DFT results

| compound | system | theory | remark | result |
|---|---|---|---|---|
| amorphous multicomponent oxide with In, Ga and Zn cations in a mole ratio of 2:1:1 | O atom (neighbours In at 2.01 Å (which has 5 O), In at 2.12 Å (4 O), In at 2.15 Å (6 O); 3.02 Å from the defect) at an O vacancy (charge 0; the missing O was bonded to 3 In and 1 Ga; nearest metals In at 1.8 Å, Ga at 1.9 Å, In at 2.6 Å, In at 3.4 Å and In at 3.6 Å), spectral broadening 1 eV, measured ZnO peak used as the energy calibration standard | r²SCAN with a full core hole | such values missed their lab check; a learned potential made the glass | onset of the O K-edge absorption (where the cross-section reaches 0.25 Mb) 531.04 eV; centroid of the O K-edge absorption (over 528 to 548 eV) 537.94 eV; peak energy of the O K-edge absorption (1st of 2 peaks) 532.9 eV; peak energy of the O K-edge absorption (2nd of 2 peaks) 538.5 eV |
| amorphous In-Ga-O with In:Ga = 2:1 | O atom (of a hydroxyl; neighbours In at 2.17 Å (which has 6 O), In at 2.19 Å (6 O), In at 2.24 Å (6 O); H at 1.013 Å; 1.01 Å from the defect) at interstitial H (charge +1; as a hydroxyl; nearest metals In at 2.4 Å, In at 2.6 Å, In at 2.7 Å, In at 2.7 Å and Ga at 2.9 Å), spectral broadening 1 eV, measured ZnO peak used as the energy calibration standard | r²SCAN with half a core hole | such values missed their lab check; a learned potential made the glass | onset of the O K-edge absorption (where the cross-section reaches 0.25 Mb) 533.19 eV; centroid of the O K-edge absorption (over 528 to 548 eV) 540.18 eV; peak energy of the O K-edge absorption (1st of 4 peaks) 534.6 eV; peak energy of the O K-edge absorption (2nd of 4 peaks) 538.2 eV; peak energy of the O K-edge absorption (3rd of 4 peaks) 541.8 eV; peak energy of the O K-edge absorption (4th of 4 peaks) 546.5 eV |
| amorphous In-Zn-O with In:Zn = 1:3 | O atom (of those within 4 Å) whose 1s level changes most at an O vacancy (charge 0) | LAK with a full core hole on r²SCAN geometries | such values missed their lab check; a learned potential made the glass; most sites may ionize in a larger cell; some sites aren't minima in HSE06; some sites include a lasting rearrangement of the glass | onset of the O K-edge absorption (where the cross-section reaches 0.25 Mb, with 1 eV broadening, calibrated to ZnO's measured peak, mean over 27 sites) 531.54 eV; onset of the O K-edge absorption (where the cross-section reaches 0.25 Mb, with 1 eV broadening, calibrated to ZnO's measured peak, lowest of 27 sites) 530.52 eV; onset of the O K-edge absorption (where the cross-section reaches 0.25 Mb, with 1 eV broadening, calibrated to ZnO's measured peak, highest of 27 sites) 532.33 eV; scatter (1σ) of the onset of the O K-edge absorption (over 27 sites) 0.37 eV; onset of the O K-edge absorption (where the cross-section reaches 0.25 Mb, with 1 eV broadening, calibrated to ZnO's measured peak, mean over the 3 sites where it's bonded to 2 In and 2 Zn) 531.63 eV; onset of the O K-edge absorption (where the cross-section reaches 0.25 Mb, with 1 eV broadening, calibrated to ZnO's measured peak, mean over the 4 sites where it's bonded to 3 In and 1 Zn) 531.24 eV |
| amorphous multicomponent oxide with In, Ga and Zn cations in a mole ratio of 3:2:1 | O atom (neighbours Ga at 1.90 Å (which has 4 O), Ga at 1.93 Å (4 O), Ga at 2.21 Å (5 O), In at 2.22 Å (6 O)), melt-quench model no. 4, without defects, 1 eV smearing, energy calibration from the experimental ZnO peak position | r²SCAN with a full core hole | such values missed their lab check; a learned potential made the glass | onset of the O K-edge absorption (where the cross-section reaches 0.25 Mb) 532.64 eV; centroid of the O K-edge absorption (over 528 to 548 eV) 538.65 eV; peak energy of the O K-edge absorption (1st of 2 peaks) 534.6 eV; peak energy of the O K-edge absorption (2nd of 2 peaks) 540.9 eV |
| amorphous multicomponent oxide with In, Ga and Zn cations in a mole ratio of 3:1:2 | O atom (neighbours Zn at 1.92 Å (which has 4 O), Ga at 1.92 Å (5 O), In at 2.05 Å (6 O)), melt-quench model no. 5, without defects, 1 eV smearing, energy calibration from the experimental ZnO peak position | r²SCAN with a full core hole | such values missed their lab check; a learned potential made the glass | onset of the O K-edge absorption (where the cross-section reaches 0.25 Mb) 531.57 eV; centroid of the O K-edge absorption (over 528 to 548 eV) 538.55 eV; peak energy of the O K-edge absorption (1st of 3 peaks) 533.4 eV; peak energy of the O K-edge absorption (2nd of 3 peaks) 538.8 eV; peak energy of the O K-edge absorption (3rd of 3 peaks) 540.6 eV |
| amorphous Ga2O3 | O atom (neighbours Ga at 1.84 Å (which has 4 O), Ga at 1.87 Å (4 O), Ga at 1.94 Å (4 O)), defect-free, quenched sample 7, 1 eV broadening, energy scale calibrated to ZnO's measured peak | LAK with a full core hole on r²SCAN geometries | such values missed their lab check; a learned potential made the glass | onset of the O K-edge absorption (where the cross-section reaches 0.25 Mb) 533.20 eV; centroid of the O K-edge absorption (over 528 to 548 eV) 538.86 eV; peak energy of the O K-edge absorption (1st of 2 peaks) 534.7 eV; peak energy of the O K-edge absorption (2nd of 2 peaks) 544.4 eV |
| amorphous In-Zn-O with In:Zn = 2:1 | O atom (neighbours Zn at 2.16 Å (which has 4 O), In at 2.26 Å (6 O), In at 2.32 Å (6 O), In at 2.32 Å (6 O)), melt-quench model no. 6, without defects, 1 eV smearing, energy calibration from the experimental ZnO peak position | LAK with a full core hole on r²SCAN geometries | such values missed their lab check; a learned potential made the glass | onset of the O K-edge absorption (where the cross-section reaches 0.25 Mb) 531.06 eV; centroid of the O K-edge absorption (over 528 to 548 eV) 537.75 eV; peak energy of the O K-edge absorption (1st of 4 peaks) 532.8 eV; peak energy of the O K-edge absorption (2nd of 4 peaks) 537.1 eV; peak energy of the O K-edge absorption (3rd of 4 peaks) 545.3 eV; peak energy of the O K-edge absorption (4th of 4 peaks) 547.2 eV |
| amorphous In-Ga-Zn oxide (In:Ga:Zn = 2:1:3) | O atom (neighbours Zn at 1.90 Å (which has 4 O), In at 2.08 Å (5 O), In at 2.15 Å (6 O), In at 2.28 Å (6 O)), defect-free, quenched sample 3, 1 eV broadening, energy scale calibrated to ZnO's measured peak | LAK with a full core hole on r²SCAN geometries | such values missed their lab check; a learned potential made the glass | onset of the O K-edge absorption (where the cross-section reaches 0.25 Mb) 531.71 eV; centroid of the O K-edge absorption (over 528 to 548 eV) 538.72 eV; peak energy of the O K-edge absorption (1st of 5 peaks) 533.5 eV; peak energy of the O K-edge absorption (2nd of 5 peaks) 535.7 eV; peak energy of the O K-edge absorption (3rd of 5 peaks) 539.1 eV; peak energy of the O K-edge absorption (4th of 5 peaks) 542.8 eV |
| amorphous InGaZnO4 quenched at 270 K/ps | O atom (neighbours Ga at 1.90 Å (which has 5 O), Ga at 2.04 Å (5 O), In at 2.12 Å (6 O), In at 2.30 Å (6 O)), melt-quench model no. 7, without defects, 1 eV smearing, energy calibration from the experimental ZnO peak position | r²SCAN with half a core hole | such values missed their lab check; a learned potential made the glass | onset of the O K-edge absorption (where the cross-section reaches 0.25 Mb) 532.19 eV; centroid of the O K-edge absorption (over 528 to 548 eV) 539.14 eV; peak energy of the O K-edge absorption (1st of 3 peaks) 534.7 eV; peak energy of the O K-edge absorption (2nd of 3 peaks) 537.5 eV; peak energy of the O K-edge absorption (3rd of 3 peaks) 540.7 eV |
| amorphous In-Zn-O with In:Zn = 5:1 | mean spectrum of 8 random O atoms, melt-quench model no. 3, without defects, 1 eV smearing, energy calibration from the experimental ZnO peak position | r²SCAN with half a core hole | such values missed their lab check; a learned potential made the glass | onset of the O K-edge absorption (where the cross-section reaches 0.25 Mb) 531.26 eV; centroid of the O K-edge absorption (over 528 to 548 eV) 538.33 eV; peak energy of the O K-edge absorption (1st of 2 peaks) 533.5 eV; peak energy of the O K-edge absorption (2nd of 2 peaks) 538.2 eV |
| amorphous In-Zn-O with In:Zn = 1:5 | O atom (neighbours Zn at 1.93 Å (which has 4 O), Zn at 2.04 Å (4 O), Zn at 2.07 Å (4 O), In at 2.18 Å (5 O)), melt-quench model no. 3, without defects, 1 eV smearing, energy calibration from the experimental ZnO peak position | LAK with a full core hole on r²SCAN geometries | such values missed their lab check; a learned potential made the glass | onset of the O K-edge absorption (where the cross-section reaches 0.25 Mb) 531.30 eV; centroid of the O K-edge absorption (over 528 to 548 eV) 538.58 eV; peak energy of the O K-edge absorption (1st of 5 peaks) 532.7 eV; peak energy of the O K-edge absorption (2nd of 5 peaks) 537.4 eV; peak energy of the O K-edge absorption (3rd of 5 peaks) 541.1 eV; peak energy of the O K-edge absorption (4th of 5 peaks) 543.2 eV |
| In2O3 in the amorphous phase | O atom (neighbours In at 2.09 Å (which has 5 O), In at 2.15 Å (5 O), In at 2.19 Å (5 O), In at 2.31 Å (6 O)), melt-quench model no. 7, without defects, 1 eV smearing, energy calibration from the experimental ZnO peak position | LAK with a full core hole on r²SCAN geometries | such values missed their lab check; a learned potential made the glass | onset of the O K-edge absorption (where the cross-section reaches 0.25 Mb) 531.23 eV; centroid of the O K-edge absorption (over 528 to 548 eV) 538.63 eV; peak energy of the O K-edge absorption (1st of 2 peaks) 532.8 eV; peak energy of the O K-edge absorption (2nd of 2 peaks) 539.7 eV |
| amorphous In-Ga-Zn oxide (In:Ga:Zn = 2:3:1) | O atom (neighbours Ga at 1.88 Å (which has 4 O), In at 2.05 Å (5 O), In at 2.36 Å (7 O), In at 2.44 Å (6 O); 2.31 Å from the defect) at an O vacancy (charge +2; the missing O was bonded to 3 In and 1 Ga; nearest metals In at 2.4 Å, In at 2.4 Å, In at 2.5 Å, Ga at 2.6 Å and Ga at 2.6 Å), 1 eV broadening, energy scale calibrated to ZnO's measured peak | r²SCAN with a full core hole | such values missed their lab check; a learned potential made the glass; includes a lasting rearrangement of the glass | onset of the O K-edge absorption (where the cross-section reaches 0.25 Mb) 531.85 eV; centroid of the O K-edge absorption (over 528 to 548 eV) 538.39 eV; peak energy of the O K-edge absorption (1st of 4 peaks) 533.6 eV; peak energy of the O K-edge absorption (2nd of 4 peaks) 536.5 eV; peak energy of the O K-edge absorption (3rd of 4 peaks) 538.9 eV; peak energy of the O K-edge absorption (4th of 4 peaks) 543.7 eV |
| amorphous Ga-Zn-O with Ga:Zn = 5:1 | O atom (neighbours Ga at 1.94 Å (which has 3 O), Zn at 2.01 Å (4 O), Ga at 2.03 Å (4 O), Ga at 2.05 Å (5 O); 2.3 Å from the defect) at an O vacancy (charge 0; the missing O was bonded to 3 Ga; nearest metals Ga at 1.5 Å, Ga at 1.6 Å, Ga at 2.1 Å, Ga at 3.6 Å and Ga at 3.7 Å), spectral broadening 1 eV, measured ZnO peak used as the energy calibration standard | LAK with a full core hole on r²SCAN geometries | such values missed their lab check; a learned potential made the glass | onset of the O K-edge absorption (where the cross-section reaches 0.25 Mb) 532.11 eV; centroid of the O K-edge absorption (over 528 to 548 eV) 538.90 eV; peak energy of the O K-edge absorption (1st of 5 peaks) 534.9 eV; peak energy of the O K-edge absorption (2nd of 5 peaks) 537.2 eV; peak energy of the O K-edge absorption (3rd of 5 peaks) 539.8 eV; peak energy of the O K-edge absorption (4th of 5 peaks) 542.0 eV |
| amorphous multicomponent oxide with In, Ga and Zn cations in a mole ratio of 3:1:1 | O atom (neighbours In at 2.12 Å (which has 4 O), In at 2.13 Å (4 O), In at 2.28 Å (6 O), In at 2.40 Å (6 O); 2.31 Å from the defect) at an O vacancy (charge +2; the missing O was bonded to 2 In and 2 Zn; nearest metals Zn at 2.1 Å, In at 2.2 Å, In at 2.4 Å, Zn at 3.1 Å and In at 3.8 Å), spectral broadening 1 eV, measured ZnO peak used as the energy calibration standard | r²SCAN with half a core hole | such values missed their lab check; a learned potential made the glass | onset of the O K-edge absorption (where the cross-section reaches 0.25 Mb) 530.94 eV; centroid of the O K-edge absorption (over 528 to 548 eV) 537.89 eV; peak energy of the O K-edge absorption (1st of 3 peaks) 533.5 eV; peak energy of the O K-edge absorption (2nd of 3 peaks) 536.6 eV; peak energy of the O K-edge absorption (3rd of 3 peaks) 538.4 eV |
| amorphous In-Zn-O with In:Zn = 1:2 | O atom (neighbours Zn at 1.95 Å (which has 4 O), Zn at 1.97 Å (4 O), In at 2.17 Å (5 O), In at 2.48 Å (6 O)), melt-quench model no. 6, without defects, 1 eV smearing, energy calibration from the experimental ZnO peak position | LAK with a full core hole on r²SCAN geometries | such values missed their lab check; a learned potential made the glass | onset of the O K-edge absorption (where the cross-section reaches 0.25 Mb) 531.34 eV; centroid of the O K-edge absorption (over 528 to 548 eV) 538.19 eV; peak energy of the O K-edge absorption (1st of 2 peaks) 533.8 eV; peak energy of the O K-edge absorption (2nd of 2 peaks) 537.9 eV |